Simulation summary

| formula | symmetry | case | functional | remark | result |
|---|---|---|---|---|---|
| PuNiSrO6 | C2/c, monoclinic | T/K = 600 | r2SCAN+U | - | Λ_median of heat-carrying phonons 12 nm; median speed of heat-carrying phonons 2.4 km/s; median τ of heat-carrying phonons 4.8 ps |
| TaAg3Te2Se2 | Cmm2, orthorhombic | - | HSE | - | optical permittivity ε_opt 5.62; refractive index 2.37; birefringence magnitude 0.063; reflectivity below the band gap 0.166; electronic polarizability 35.3 Å³ per formula unit |
| BiAg6F12 | P-1, triclinic | - | r²SCAN | - | root-mean-square displacement of fluorine atoms along a at 298 K 0.178 angstrom; rms vibrational amplitude of F in the b direction at 298 K 0.171 angstrom; rms thermal displacement of F atoms parallel to c at 298 K 0.196 angstrom |
| americium diiodide | P2_1/c, monoclinic | - | r2SCAN+rVV10 and HSE06 | - | optical permittivity ε_opt 4.83; phonon contribution to the static permittivity 3.62; refractive index 2.20; birefringence magnitude 0.073; reflectivity below the band gap 0.140; electronic polarizability 15.7 Å³ per formula unit |
| Bi2Ca2O2S3 | C2/m, monoclinic | - | r2SCAN+SOC | - | intrinsic Seebeck coefficient at 900 K with DOS scattering 354 μV K⁻¹ |
| SrZrSiO5 | C2/c | electrons | HSE06+SOC | - | peak τ-scaled power factor σS²/τ at 300 K under the constraint abs(S) ≥ 100 μV K⁻¹ 5.1 ×10¹⁰ W/(m K² s) |
| Ga2Te2Se | Cc, monoclinic | - | r²SCAN | - | RI for light linearly polarised in the direction θ = 68° (from z), φ = 0° (from x) 2.793; refractive index nb (E ∥ b) 2.866; RI for light linearly polarised in the direction θ = 22° (from z), φ = 180° (from x) 2.922 |
| Ca3IrC3N3 | P6_3/m, hexagonal | - | r2SCAN+SOC | The undoped crystal's own electrons and holes change the coefficient by 10 μV/K or more up to 10¹⁸ per cm³ at 600 K and up to 10¹⁹ at 900 K, and the second set's often at heavier doping and lower temperature too. Those values, of which some even have their sign reversed, hang on the gap, and on giving electrons and holes the same relaxation time. r2SCAN usually makes a gap too narrow. HSE06 gives these bands a gap of 1.43 eV | intrinsic Seebeck coefficient at 600 K with DOS scattering -782 μV K⁻¹; intrinsic Seebeck coefficient at 900 K with DOS scattering -526 μV K⁻¹ |